Simulation summary

formula & symmetry & system & functional & remark & E$_{form}$ [eV per atom] \\
\hline
MoMnAs & No. 129 & - & DFT-LDA & not the ground state; doubtful: it includes the strain energy of another functional's geometry & 0.07 \\
TiTaGaC & No. 164 & - & DFT-LDA & doubtful: it includes the strain energy of another functional's geometry & -0.74 \\
MgNbFeAl & No. 216 & - & PET-OMat-S (machine-learned potential) & - & -0.08 \\
CaCoNi$_3$O$_8$ & No. 166 & - & rev-vdW-DF2 & doubtful: it includes the strain energy of another functional's geometry & -1.39 \\
Ta$_3$NbSn$_2$S$_{12}$ & No. 1 & - & r²SCAN & doubtful: it includes the strain energy of another functional's geometry & -0.81 \\
AgIn & No. 99 & started as Cmm2 & GGA-PBEsol & - & 0.01 \\
Ti$_4$AlC$_2$Se & No. 187 & - & GGA-PBEsol & - & -0.95 \\
Cd$_8$Se$_3$Te$_5$ & No. 156 & - & GGA-PBEsol & - & -0.43 \\
RuPtAl$_2$ & No. 42 & - & HSE & doubtful: it includes the strain energy of another functional's geometry & -1.13 \\
ScZr$_4$TiGe$_4$ & No. 83 & - & optB86b-vdW & doubtful: it includes the strain energy of another functional's geometry & -0.81 \\
CrW$_3$C$_2$N$_2$ & No. 156 & - & DFT-LDA & doubtful: it includes the strain energy of another functional's geometry & -0.42 \\
SrLa$_2$TiO$_6$ & No. 148 & - & HSE & - & -3.35 \\
InAl$_5$NSb$_5$ & No. 156 & - & TPSS & doubtful: it includes the strain energy of another functional's geometry & 0.02 \\
In2Al4As5P & P3m1 & - & HSE & - & -0.52 \\
Rb$_2$BaCd$_2$S$_4$ & No. 12 & - & PBEsol+D3(BJ) & doubtful: it includes the strain energy of another functional's geometry & -1.23 \\
Zr$_2$AgAuIn$_4$ & No. 38 & - & HSE & - & -0.28 \\